Formula & Case & Theory & Remark & Quadrupolar coupling C_Q(²H) [MHz] & Asymmetry parameter of the nuclear quadrupole interaction \\
\hline
amorphous In-Ga-Zn oxide (In:Ga:Zn = 1:4:1) & H atom (neighbours Ga at 1.70 Å (which has 4 O), Ga at 1.75 Å (4 O); nearest O at 2.42 and 2.43 Å) at interstitial H (charge -1; as H on metal; nearest metals Ga at 1.7 Å, Ga at 1.8 Å, Ga at 2.7 Å, Ga at 2.9 Å and Zn at 3.2 Å) & DFT (r2SCAN) & such values missed their lab check, which had only other elements; a learned potential made the glass; usually not the lowest form at this charge & 0.085 & 0.10 \\
non-crystalline In–Ga–Zn oxide with [In]:[Ga]:[Zn] = 2:1:2 & H atom (neighbours In at 1.76 Å (which has 4 O); nearest O at 2.65 and 2.79 Å) at an O vacancy holding one H (charge +1; as H on metal; the missing O was bonded to 2 In and 1 Zn; nearest metals In at 2.1 Å, Zn at 2.5 Å, Zn at 2.6 Å, In at 2.7 Å and Zn at 3.2 Å) & HSE06 on r²SCAN geometries & such values missed their lab check, which had only other elements; a learned potential made the glass & 0.054 & 0.12 \\